DFT results

formula & space group & theory & density of states within about 0.4 eV of the Fermi level [states/eV per atom] \\
\hline
Pt2CuAl3 & #123 & DFT-LDA & 0.287 \\
SrMg3Ga & Cmcm & optB86b-vdW & 0.570 \\